Computed values

Ta₂RuRhGaAl [Amm2, No. 38] / r2SCAN meta-GGA / average nearest-neighbor distance around Ru (CN = 11): 2.750 Å